With RPA@r²SCAN, we obtain for carbon disulphide (CS₂) in No. 64 (at 2 GPa) an enthalpy with the P42/mnm phase taken as zero of -18.64 meV atom⁻¹.
With r²SCAN+rVV10, we obtain for CSe2 in Pa-3 (at 2 GPa) (remark: doubtful: it includes the strain energy of another functional's geometry) an enthalpy with the P42/mnm phase taken as zero of -18.50 meV atom⁻¹.